Simulation summary

RuH2(PF3) on CsCl-type RuSi(110) terminated by both Ru and Si / RPBE//rev-vdW-DF2 (remark: the same calculation in rev-vdW-DF2 missed its lab check) / formation energy ΔE_f with respect to solid ruthenium and gaseous HF, PH3 and H2: -1.44 eV
CHCHC adsorbed on the Ru(10-11) surface / r²SCAN+rVV10//rev-vdW-DF2 (remark: the same calculation in rev-vdW-DF2 missed its lab check) / E_f (vs. CH4(g), H2(g)): 2.33 eV